DFT results

Q: What does r2SCAN+rVV10 give for C₁₆H₁₄N₄O₆ (space group C2/c)?
A: The electron mass (at 12° from [10−1]) is 2.4 m_e, the electron mass (along b) is 5.4 m_e and the electron mass (at 16° from [101]) is 6.6 m_e.

Q: What does r2SCAN+rVV10 give for ScYBa₃S₆ (space group R3̄c)?
A: The electron mass (in the ab plane) is 7.0 m_e and the electron mass (along c) is 0.41 m_e.

Q: What does r2SCAN+rVV10 give for C₁₀H₆AgNO₂ (space group C2/c)?
A: The electron mass (along b) is 3.4 m_e, the electron mass (at 5° from the normal to the bc plane) is 4.3 m_e and the electron mass (at 5° from c) is 11 m_e.

Q: What does r2SCAN give for layered perovskite TiLaLiO₄?
A: The electron mass (in the ab plane) is 0.62 m_e.